Relaxed structures from a DFT study of these cases, among others:
- the reaction 1/2 N2(g) → N(surface) on initially bare Cu(111), after adsorbing 1.5 N per nm²
- the reaction N(g) → N(surface) on initially bare Cu(111), after adsorbing 1.5 N per nm²
- the reaction NH3(g) → N(surface) + 3/2 H2(g) on initially bare Cu(111), after adsorbing 1.5 N per nm²
- the removal of one surface atom as Cu(g) on initially bare Cu(111), after adsorbing 1.5 N per nm²
- the removal of one surface atom as Cu(g) on bare Cu(111)
- the reaction 1/2 N2(g) → N(surface) on initially bare Cu(111), after adsorbing 4.6 N per nm²
- the reaction N(g) → N(surface) on initially bare Cu(111), after adsorbing 4.6 N per nm²
- the reaction NH3(g) → N(surface) + 3/2 H2(g) on initially bare Cu(111), after adsorbing 4.6 N per nm²

They can include metastable forms and reference structures, such as a clean host or a free molecule. Learned potentials proposed many of the starting structures, and made any amorphous part.

The surface at one coverage (Cu60N), relaxed in r2SCAN+rVV10 with the first 24 atoms held:
61
Lattice="8.7209 0 0 -4.3605 7.5525 0 0 0 28" pbc="T T F"
Cu 2.907 0 2
Cu 7.267 0 2
Cu 0.727 1.259 2
Cu 5.087 1.259 2
Cu -1.454 2.518 2
Cu 2.907 2.518 2
Cu 0.727 3.776 2
Cu 5.087 3.776 2
Cu -1.454 5.035 2
Cu 2.907 5.035 2
Cu -3.634 6.294 2
Cu 0.727 6.294 2
Cu 1.454 0 4.056
Cu 5.814 0 4.056
Cu -0.727 1.259 4.056
Cu 3.634 1.259 4.056
Cu 1.453 2.518 4.056
Cu 5.814 2.518 4.056
Cu -0.727 3.776 4.056
Cu 3.634 3.776 4.056
Cu -2.907 5.035 4.056
Cu 1.453 5.035 4.056
Cu -0.727 6.294 4.056
Cu 3.634 6.294 4.056
Cu 4.358 0 6.108
Cu 2.182 1.256 6.108
Cu 6.533 1.256 6.107
Cu -0.007 2.513 6.101
Cu 4.358 2.512 6.105
Cu 2.182 3.768 6.107
Cu 6.534 3.77 6.106
Cu -0.003 5.032 6.102
Cu 4.359 5.025 6.106
Cu -2.181 6.292 6.101
Cu 2.181 6.285 6.101
Cu 4.36 7.548 6.102
Cu 0.731 1.249 8.139
Cu 0.731 3.766 8.139
Cu -1.463 5.018 8.14
Cu 0.717 6.292 8.139
Cu 5.078 6.276 8.14
Cu 2.896 7.55 8.139
Cu 5.077 1.258 8.175
Cu 2.912 2.507 8.175
Cu 7.258 2.508 8.163
Cu 5.077 3.758 8.173
Cu 2.904 5.022 8.163
Cu -1.458 7.544 8.163
Cu -0.704 1.247 10.171
Cu 1.428 2.508 10.178
Cu -0.705 3.772 10.171
Cu -2.9 5.046 10.178
Cu 1.433 5.048 10.171
Cu -0.74 6.258 10.174
Cu 3.62 6.31 10.171
Cu -2.931 7.523 10.174
Cu 1.459 7.525 10.178
Cu 3.583 1.17 10.278
Cu 5.896 2.511 10.277
Cu 3.587 3.844 10.277
N 4.353 2.505 11.239

The surface at one coverage (Cu60N3), relaxed in r2SCAN+rVV10 with the first 24 atoms held:
63
Lattice="8.7209 0 0 -4.3605 7.5525 0 0 0 28" pbc="T T F"
Cu 2.907 0 2
Cu 7.267 0 2
Cu 0.727 1.259 2
Cu 5.087 1.259 2
Cu -1.454 2.518 2
Cu 2.907 2.518 2
Cu 0.727 3.776 2
Cu 5.087 3.776 2
Cu -1.454 5.035 2
Cu 2.907 5.035 2
Cu -3.634 6.294 2
Cu 0.727 6.294 2
Cu 1.454 0 4.056
Cu 5.814 0 4.056
Cu -0.727 1.259 4.056
Cu 3.634 1.259 4.056
Cu 1.453 2.518 4.056
Cu 5.814 2.518 4.056
Cu -0.727 3.776 4.056
Cu 3.634 3.776 4.056
Cu -2.907 5.035 4.056
Cu 1.453 5.035 4.056
Cu -0.727 6.294 4.056
Cu 3.634 6.294 4.056
Cu 4.341 0.007 6.081
Cu 6.535 1.242 6.125
Cu 2.169 1.264 6.125
Cu 0.005 2.502 6.111
Cu 4.358 2.513 6.102
Cu 2.196 3.781 6.08
Cu 6.536 3.752 6.08
Cu -0.003 5.032 6.066
Cu 4.37 5.033 6.124
Cu -2.196 6.289 6.111
Cu 2.185 6.302 6.112
Cu 4.359 7.548 6.185
Cu -1.432 2.482 8.14
Cu 0.769 3.792 8.078
Cu -1.46 4.979 8.078
Cu 2.919 5.065 8.14
Cu 0.682 6.317 8.077
Cu -1.496 7.542 8.14
Cu 5.034 1.256 8.155
Cu 2.931 2.554 8.155
Cu 5.107 3.725 8.156
Cu 0.729 1.263 8.256
Cu 5.089 6.279 8.255
Cu 2.893 7.547 8.253
Cu -0.586 3.73 10.087
Cu 1.419 5.175 10.085
Cu -0.834 6.188 10.085
Cu 3.374 1.185 10.236
Cu 5.999 2.325 10.237
Cu 1.633 2.859 10.2
Cu 3.704 4.03 10.237
Cu -2.699 4.704 10.197
Cu 1.065 7.531 10.198
Cu -0.208 1.417 10.794
Cu 3.234 6.658 10.792
Cu -3.026 7.021 10.791
N 6.798 0.814 11.038
N 1.669 1.254 11.043
N 4.615 5.476 11.041

The surface at one coverage (Cu60N4), relaxed in r2SCAN+rVV10 with the first 24 atoms held:
64
Lattice="8.7209 0 0 -4.3605 7.5525 0 0 0 28" pbc="T T F"
Cu 2.907 0 2
Cu 7.267 0 2
Cu 0.727 1.259 2
Cu 5.087 1.259 2
Cu -1.454 2.518 2
Cu 2.907 2.518 2
Cu 0.727 3.776 2
Cu 5.087 3.776 2
Cu -1.454 5.035 2
Cu 2.907 5.035 2
Cu -3.634 6.294 2
Cu 0.727 6.294 2
Cu 1.454 0 4.056
Cu 5.814 0 4.056
Cu -0.727 1.259 4.056
Cu 3.634 1.259 4.056
Cu 1.453 2.518 4.056
Cu 5.814 2.518 4.056
Cu -0.727 3.776 4.056
Cu 3.634 3.776 4.056
Cu -2.907 5.035 4.056
Cu 1.453 5.035 4.056
Cu -0.727 6.294 4.056
Cu 3.634 6.294 4.056
Cu 2.197 1.257 6.141
Cu 6.559 1.271 6.13
Cu 4.342 2.531 6.087
Cu 6.527 3.74 6.127
Cu 2.165 3.763 6.122
Cu 0.033 5.02 6.068
Cu 4.357 5.024 6.099
Cu -2.182 6.311 6.083
Cu 2.188 6.3 6.095
Cu -0.021 7.543 6.09
Cu 4.359 7.53 6.084
Cu -0.022 2.522 6.164
Cu 5.036 1.286 8.035
Cu -1.373 5.047 7.986
Cu 0.71 1.16 8.077
Cu 2.871 5.077 8.13
Cu 0.745 6.302 8.128
Cu 2.864 2.549 8.212
Cu 0.72 3.769 8.244
Cu 5.072 3.786 8.166
Cu 5.107 6.227 8.152
Cu 2.924 7.538 8.163
Cu -1.456 7.488 8.272
Cu -1.44 2.506 8.414
Cu 5.674 0.256 10.011
N 3.675 3.175 9.997
Cu -2.191 4.693 10.088
Cu 1.18 1.987 10.181
Cu 3.417 1.202 10.259
Cu 4.242 5.089 10.311
N -1.488 2.623 10.424
Cu 5.399 2.652 10.412
Cu -0.441 6.31 10.394
Cu -2.867 7.107 10.367
Cu 2.104 4.098 10.458
Cu 7.887 0.88 10.628
Cu -0.225 3.82 11.01
N 4.167 6.786 11.143
N 0.864 5.255 11.277
Cu 2.405 6.271 11.429

The surface at one coverage (Cu60N6, net moment 0.8 μB), relaxed in r2SCAN+rVV10 with the first 24 atoms held:
66
Lattice="8.7209 0 0 -4.3605 7.5525 0 0 0 28" pbc="T T F"
Cu 2.907 0 2
Cu 7.267 0 2
Cu 0.727 1.259 2
Cu 5.087 1.259 2
Cu -1.454 2.518 2
Cu 2.907 2.518 2
Cu 0.727 3.776 2
Cu 5.087 3.776 2
Cu -1.454 5.035 2
Cu 2.907 5.035 2
Cu -3.634 6.294 2
Cu 0.727 6.294 2
Cu 1.454 0 4.056
Cu 5.814 0 4.056
Cu -0.727 1.259 4.056
Cu 3.634 1.259 4.056
Cu 1.453 2.518 4.056
Cu 5.814 2.518 4.056
Cu -0.727 3.776 4.056
Cu 3.634 3.776 4.056
Cu -2.907 5.035 4.056
Cu 1.453 5.035 4.056
Cu -0.727 6.294 4.056
Cu 3.634 6.294 4.056
Cu 4.364 0.001 6.095
Cu 8.713 0.008 6.107
Cu 2.185 1.251 6.09
Cu 6.541 1.259 6.091
Cu -0.005 2.514 6.092
Cu 2.173 3.772 6.095
Cu 6.53 3.79 6.132
Cu -0.007 5.032 6.149
Cu 4.363 5.016 6.09
Cu -2.169 6.279 6.09
Cu 2.18 6.283 6.09
Cu 4.362 2.52 6.151
Cu 7.309 0.008 8.15
Cu 7.251 2.539 8.112
Cu 2.95 5.015 8.11
Cu 5.093 6.278 8.079
Cu -1.464 7.501 8.11
Cu 0.693 1.224 8.151
Cu 5.049 1.274 8.161
Cu 2.938 2.484 8.161
Cu 0.727 3.814 8.161
Cu 0.734 6.246 8.162
Cu 5.095 3.777 8.279
Cu -1.465 5.025 8.279
N 5.824 0.007 9.503
N 1.436 2.51 9.503
Cu 2.56 6.243 10.25
Cu 2.028 0.902 10.251
Cu 6.302 1.644 10.286
Cu -0.222 2.914 10.285
Cu 2.569 3.741 10.314
Cu -0.169 7.194 10.315
Cu 5.158 6.165 10.473
Cu 5.104 3.772 11.028
Cu -1.465 5.016 11.031
N 3.646 4.985 11.145
N -1.785 6.886 11.146
N 6.9 3.148 11.269
Cu 7.661 1.83 12.369
Cu 1.404 0.015 12.452
Cu 3.638 6.34 12.451
N 8.478 0.412 13.075

The surface at one coverage (Cu60N9), relaxed in r2SCAN+rVV10 with the first 24 atoms held:
69
Lattice="8.7209 0 0 -4.3605 7.5525 0 0 0 28" pbc="T T F"
Cu 2.907 0 2
Cu 7.267 0 2
Cu 0.727 1.259 2
Cu 5.087 1.259 2
Cu -1.454 2.518 2
Cu 2.907 2.518 2
Cu 0.727 3.776 2
Cu 5.087 3.776 2
Cu -1.454 5.035 2
Cu 2.907 5.035 2
Cu -3.634 6.294 2
Cu 0.727 6.294 2
Cu 1.454 0 4.056
Cu 5.814 0 4.056
Cu -0.727 1.259 4.056
Cu 3.634 1.259 4.056
Cu 1.453 2.518 4.056
Cu 5.814 2.518 4.056
Cu -0.727 3.776 4.056
Cu 3.634 3.776 4.056
Cu -2.907 5.035 4.056
Cu 1.453 5.035 4.056
Cu -0.727 6.294 4.056
Cu 3.634 6.294 4.056
Cu 0.016 0.037 6.072
Cu 4.358 0.02 6.134
Cu 2.201 1.262 6.121
Cu 6.522 1.272 6.138
Cu 0.053 2.458 6.074
Cu 4.354 2.498 6.139
Cu 2.201 3.755 6.133
Cu 6.493 3.766 6.106
Cu 4.368 4.991 6.114
Cu 0.016 5.065 6.105
Cu -2.181 6.307 6.089
Cu 2.1 6.3 6.086
N 3.544 6.336 7.346
N -0.677 3.664 7.354
Cu 2.959 0.077 8.154
Cu 5.037 1.265 8.243
Cu 2.969 2.469 8.201
Cu -1.412 5.085 8.269
Cu 0.756 6.285 8.301
Cu -3.615 6.45 8.258
Cu 0.856 3.678 8.437
Cu 7.181 0.1 8.471
Cu 7.116 2.602 8.525
Cu 3.025 4.978 8.511
N -2.194 6.343 9.391
N 6.363 1.412 9.714
N 2.422 3.626 9.667
Cu 5.731 4.905 10.368
Cu 1.285 4.977 10.503
Cu -0.703 6.384 10.463
Cu 1.562 0.066 10.561
Cu 8.051 1.071 10.591
Cu 5.673 0.061 10.776
Cu 1.604 2.442 10.85
Cu 6.325 2.695 11.2
Cu 3.531 4.266 11.176
N 0.562 6.243 11.815
N 0.785 1.099 11.883
Cu -0.589 4.882 12.4
Cu 4.512 6.959 12.433
Cu -0.353 2.337 12.645
Cu 2.189 5.857 12.589
Cu 5.437 4.384 12.731
N -1.724 3.505 12.821
N 3.884 5.271 12.796

The surface at one coverage (Cu60N9), relaxed in r2SCAN+rVV10 with the first 24 atoms held:
69
Lattice="8.7209 0 0 -4.3605 7.5525 0 0 0 28" pbc="T T F"
Cu 2.907 0 2
Cu 7.267 0 2
Cu 0.727 1.259 2
Cu 5.087 1.259 2
Cu -1.454 2.518 2
Cu 2.907 2.518 2
Cu 0.727 3.776 2
Cu 5.087 3.776 2
Cu -1.454 5.035 2
Cu 2.907 5.035 2
Cu -3.634 6.294 2
Cu 0.727 6.294 2
Cu 1.454 0 4.056
Cu 5.814 0 4.056
Cu -0.727 1.259 4.056
Cu 3.634 1.259 4.056
Cu 1.453 2.518 4.056
Cu 5.814 2.518 4.056
Cu -0.727 3.776 4.056
Cu 3.634 3.776 4.056
Cu -2.907 5.035 4.056
Cu 1.453 5.035 4.056
Cu -0.727 6.294 4.056
Cu 3.634 6.294 4.056
Cu 0.017 0.037 6.071
Cu 4.358 0.02 6.133
Cu 2.201 1.263 6.12
Cu 6.522 1.272 6.139
Cu 0.053 2.458 6.073
Cu 4.354 2.498 6.139
Cu 2.201 3.756 6.133
Cu 6.493 3.765 6.106
Cu 4.368 4.99 6.114
Cu 0.016 5.065 6.105
Cu -2.181 6.306 6.089
Cu 2.099 6.3 6.086
N 3.545 6.337 7.345
N -0.677 3.663 7.354
Cu 2.959 0.077 8.151
Cu 5.038 1.265 8.244
Cu 2.969 2.469 8.202
Cu -1.416 5.083 8.27
Cu 0.755 6.284 8.301
Cu -3.616 6.446 8.26
Cu 0.854 3.674 8.439
Cu 7.18 0.098 8.473
Cu 7.119 2.597 8.523
Cu 3.02 4.978 8.504
N -2.193 6.345 9.388
N 6.361 1.413 9.715
N 2.424 3.627 9.666
Cu 5.747 4.928 10.405
Cu 1.29 4.979 10.5
Cu -0.702 6.384 10.461
Cu 1.565 0.071 10.555
Cu 8.05 1.073 10.591
Cu 5.674 0.06 10.776
Cu 1.604 2.444 10.85
Cu 6.326 2.697 11.202
Cu 3.535 4.266 11.176
N 0.561 6.24 11.814
N 0.785 1.097 11.881
Cu -0.595 4.879 12.395
Cu 4.516 6.95 12.425
Cu -0.353 2.334 12.646
Cu 2.187 5.854 12.59
Cu 5.431 4.372 12.746
N -1.724 3.5 12.827
N 3.882 5.268 12.799

The surface at one coverage (Cu60N12), relaxed in r2SCAN+rVV10 with the first 24 atoms held:
72
Lattice="8.7209 0 0 -4.3605 7.5525 0 0 0 28" pbc="T T F"
Cu 2.907 0 2
Cu 7.267 0 2
Cu 0.727 1.259 2
Cu 5.087 1.259 2
Cu -1.454 2.518 2
Cu 2.907 2.518 2
Cu 0.727 3.776 2
Cu 5.087 3.776 2
Cu -1.454 5.035 2
Cu 2.907 5.035 2
Cu -3.634 6.294 2
Cu 0.727 6.294 2
Cu 1.454 0 4.056
Cu 5.814 0 4.056
Cu -0.727 1.259 4.056
Cu 3.634 1.259 4.056
Cu 1.453 2.518 4.056
Cu 5.814 2.518 4.056
Cu -0.727 3.776 4.056
Cu 3.634 3.776 4.056
Cu -2.907 5.035 4.056
Cu 1.453 5.035 4.056
Cu -0.727 6.294 4.056
Cu 3.634 6.294 4.056
Cu 2.155 3.764 6.05
Cu -2.228 6.304 6.046
Cu 2.219 6.314 6.022
Cu 4.372 0.023 6.078
Cu 2.194 1.215 6.118
Cu 6.533 1.289 6.072
Cu 4.36 2.471 6.089
Cu 0.011 2.572 6.147
Cu -2.161 3.757 6.138
Cu 4.325 5.046 6.206
Cu 0.055 5.053 6.225
Cu 4.312 7.503 6.194
N 0.716 1.236 7.386
N 3.541 3.677 7.37
N -1.841 5.111 7.53
N 1.021 6.474 7.495
Cu 7.793 1.488 8.256
Cu 5.071 3.243 8.341
Cu -0.883 6.587 8.291
Cu 5.485 0.655 8.356
Cu -0.687 4.007 8.536
Cu 2.668 6.261 8.515
Cu 2.161 3.552 8.602
Cu -3.285 5.737 8.592
Cu 2.037 0.995 8.694
N 6.309 2.155 9.215
N 3.691 0.532 9.436
N 0.683 3.628 9.758
N 4.058 6.173 9.803
Cu 4.526 1.919 10.415
Cu 1.816 4.987 10.543
Cu -3.443 7.397 10.718
Cu 7.322 2.025 10.807
Cu 4.273 4.557 10.765
Cu -0.92 6.788 10.752
Cu 1.055 2.289 10.975
Cu -0.366 4.383 11.153
Cu 2.925 6.913 11.158
N 4.73 3.153 11.964
Cu -2.496 4.331 12.274
N 1.468 1.195 12.43
Cu 3.107 2.209 12.367
N -1.046 5.633 12.361
Cu 0.74 6.5 12.514
Cu 5.692 1.635 12.559
N 6.603 0.054 12.759
Cu -0.359 0.797 12.752
Cu -2.088 7.129 12.76
